First-principles data

Calculations on W_{Ga} in wurtzite gallium(III) nitride (charge +2, spin 1/2, about Cs symmetry, nucleus: Ga with 4 N at 1.92 to 2.01 Å, 3.23 Å from the atom with the most spin) with r2SCAN on HSE06 geometries yield a CQ(⁶⁹Ga) of 24.2 MHz and a net unpaired spin inside the atomic Voronoi polyhedron of 0.017 electrons.